DFT results

Within hybrid DFT (HSE06), Mn substituting for Co (next to 2 Co and 10 Cu) in Co2PtCu5 in Cmmm (1 in 8) is found to have a substitution energy of -0.03 eV.
Li at the Au position in orthorhombic Au₂Nb in Cmcm (1 out of 24) was studied in vdW-DF (remark: doubtful: it includes the strain energy of another functional's geometry), where its substitution energy equals -0.12 eV.